1. HfAl3 (I4/mmm), suspended 0.47 nm diameter [100]-oriented nanowire, D0₂₂ structure, 4 atoms per repeat, Al3Hf: r²SCAN share of the bulk's bonds lost in the ideal cut (bonds of up to 3.33 Å) 58 %, share of undercoordinated atoms in the ideal cut 100 %